Simulation summary

When NaAlS2 [C2, monoclinic] is calculated with r2SCANh, the calculated Eg^dir is 4.21 eV, the ρ is 2.34 g/cc and the decomposition energy ΔEd (compound minus competing phases) is 63 meV atom⁻¹.